{"compound": "C2H2 adsorbed on Co/Si-terminated CoSi2(110)", "method": "detailed balance with unit sticking on RPBE//rev-vdW-DF2", "remark": "the same calculation in rev-vdW-DF2 missed its lab check on binding energies", "log10 k_des(200 °C) in s⁻¹": -3.3, "log10 k_des(300 °C) in s⁻¹": 0.3, "log10 k_des(400 °C) in s⁻¹": 2.8}
{"compound": "Al(CH3CH(CH2)CH3)2(iPr-amd) adsorbed on Al/Cu-terminated η2-CuAl(001) (axes b < c < a)", "system": "iPr-amd: N,N'-diisopropylacetamidinate", "method": "detailed balance with unit sticking on rev-vdW-DF2", "remark": "this method missed its lab check on binding energies; some starts fell apart, so it may be short-lived", "log10 k_des(200 °C) in s⁻¹": 7.7, "log10 k_des(300 °C) in s⁻¹": 10.2, "log10 k_des(400 °C) in s⁻¹": 11.9}
{"compound": "EtCpH on Ir(100)", "system": "EtCpH: 1-ethylcyclopentadiene", "method": "detailed balance with unit sticking on r2SCAN+rVV10//rev-vdW-DF2", "remark": "the same calculation in rev-vdW-DF2 missed its lab check on binding energies", "log10 k_des(200 °C) in s⁻¹": -18.4, "log10 k_des(300 °C) in s⁻¹": -11.9, "log10 k_des(400 °C) in s⁻¹": -7.3}
{"compound": "N(CH3)3 adsorbed on the Al/Ru termination of RuAl(110)", "method": "detailed balance with unit sticking on rev-vdW-DF2", "remark": "this method missed its lab check on binding energies", "log10 k_des(200 °C) in s⁻¹": 6.0, "log10 k_des(300 °C) in s⁻¹": 7.9, "log10 k_des(400 °C) in s⁻¹": 9.1}
{"compound": "SiH3F on ZrSi2(021) (axes c < a < b), Si termination", "method": "detailed balance with unit sticking on optB88-vdW//rev-vdW-DF2", "remark": "the same calculation in rev-vdW-DF2 missed its lab check on binding energies", "log10 k_des(200 °C) in s⁻¹": 10.9, "log10 k_des(300 °C) in s⁻¹": 11.7, "log10 k_des(400 °C) in s⁻¹": 12.1}
{"compound": "Si/Ti-terminated Ti5Si3(0001) with adsorbed cyclo-CH2CH2CH2CH2CH2CH2", "method": "detailed balance with unit sticking on optB88-vdW//rev-vdW-DF2", "remark": "the same calculation in rev-vdW-DF2 missed its lab check on binding energies; the program warned about an electronic state", "log10 k_des(200 °C) in s⁻¹": 7.4, "log10 k_des(300 °C) in s⁻¹": 8.8, "log10 k_des(400 °C) in s⁻¹": 9.7}
{"compound": "cyclo[C(CO)CHCHCHCH] adsorbed on Rh(100)", "method": "detailed balance with unit sticking on r2SCAN+rVV10//rev-vdW-DF2", "remark": "the same calculation in rev-vdW-DF2 missed its lab check on binding energies", "log10 k_des(200 °C) in s⁻¹": -28.4, "log10 k_des(300 °C) in s⁻¹": -20.2, "log10 k_des(400 °C) in s⁻¹": -14.5}
{"compound": "SiHI3 adsorbed on Mo/Si-terminated tetragonal MoSi2(110)", "method": "detailed balance with unit sticking on rev-vdW-DF2", "remark": "this method missed its lab check on binding energies; some starts fell apart, so it may be short-lived", "log10 k_des(200 °C) in s⁻¹": -14.5, "log10 k_des(300 °C) in s⁻¹": -9.0, "log10 k_des(400 °C) in s⁻¹": -5.1}